Computed values

NbPt2S6 (No. 12)
functional: r²SCAN
average DOS within approximately ±0.2 eV of the Fermi level: 0.527 states/eV per atom